We ran OFR2 on substitutional K on the Ti site in anatase titanium(IV) oxide [I41/amd, #141] (1 in 10) (remark: doubtful: it includes the strain energy of another functional's geometry) and found that its ΔE_sub is 11.36 eV.
We ran optB88-vdW on a tin substitutional on hafnium (Sn_Hf) in orthorhombic HfZr3N2 [No. 65] (1 out of 4) (remark: doubtful: it includes the strain energy of another functional's geometry) and found that its ΔE_sub is 2.80 eV.
When a gadolinium substitutional on niobium (Gd_Nb) in wolframite-type InNbO4 (1 out of 4) is calculated with r²SCAN (remark: doubtful: it includes the strain energy of another functional's geometry), the ΔE_sub is 4.27 eV.
When Mg substituting for Sc (site 2 of 2) in YSc2GaN4 [Pm] (1 in 8) is calculated with LDA (remark: doubtful: it includes the strain energy of another functional's geometry), the ΔE_sub is 3.85 eV.
We ran r²SCAN on a substitutional scandium atom (Sc_Fe) in hcp Fe [No. 194] (1 out of 36) (remark: doubtful: the cells may be in different spin or electronic states, so their differences needn't come from the stated change) and found that its ΔE_sub is -16.74 eV.
When a zinc substitutional on aluminum (Zn_Al) (next to 2 N) in orthorhombic Al3NP2 [No. 44] (1 out of 27) is calculated with r²SCAN+SOC, the ΔE_sub is 1.49 eV.
We ran HSE06 on a fluorine substitutional on nitrogen (F_N) (next to 2 Ta, 3 Ti and 1 Zr) in monoclinic ZrTi2TaN4 [No. 10] (1 out of 16) and found that its ΔE_sub is -0.26 eV.
When a platinum substitutional on ruthenium (Pt_Ru) in cubic YRuIn3 [No. 221] (1 out of 6) is calculated with GGA-PBEsol (remark: doubtful), the ΔE_sub is -1.12 eV.
We ran MACE-MPA-0 (machine-learned potential) on an oxygen substitutional on boron (O_B) in tetragonal CaPt3B [No. 99] (1 out of 8) (remark: doubtful) and found that its ΔE_sub is 0.45 eV.
When Zr substituting for Y (next to 12 Si) in Y2PtSi3 [P6/mmm] (1 in 8) is calculated with HSE06 (remark: doubtful), the ΔE_sub is 0.87 eV.
We ran PET-MAD-S 1.6 (machine-learned potential) on a zirconium substitutional on antimony (Zr_Sb) in tetragonal Cu3SbSe4 [No. 121] (1 out of 4) and found that its ΔE_sub is -3.26 eV.
We ran PET-MAD-S 1.6 (machine-learned potential) on a boron substitutional on carbon (B_C) (site 2 of 3) in orthorhombic Nb8C3N5 [No. 38] (1 out of 6) and found that its ΔE_sub is 0.97 eV.